Compound; Space group; Case; Method; Remark; Result
FePd3Cu; No. 63; (100) surface, 3.9 Å thick; DFT-LDA; -; E_vac − E_F 5.18 eV
Mg2HfZn3; No. 123; (101) surface, 12.0 Å thick; HSE06 hybrid DFT; doubtful: it includes the strain energy of another functional's geometry; surface formation energy 1.25 J/m2
zinc tetracyanidoborate; No. 164; -; PET-OMAD-S+D3(BJ) (machine-learned potential); -; E_form 0.28 eV per atom
Ti2AlC MAX phase; -; -; DFT-LDA; -; density of states within about 0.4 eV of the Fermi energy 0.412 states/eV per atom